Calculated properties

formula; symmetry; case; functional; remark; highest optical phonon frequency at Γ [cm^-1]
CaSb2SnO6; R3; +1.5% shear strain between [1-100] and [0001]; DFT (PBEsol); without LO-TO splitting; 660